Simulation summary

Formula; Symmetry; Case; Functional; Remark; Result
YRu2Si2; #139; Al_Si defect, 1 in 10; PBEsol; -; DOS within ~0.4 eV of EF 0.536 states/eV per atom
Ga8TeSe3S4; -; two-dimensional structure; HSE06; doubtful; electron affinity (EA) 3.48 eV
Si3H; #164; two-dimensional structure, 2 layers; GLLB-SC; -; hole effective mass mh* harmonically averaged over directions 0.234 mₑ
rock salt CdSe; -; -; PBE; -; Fermi-surface average of vF 4.270 10⁵ m/s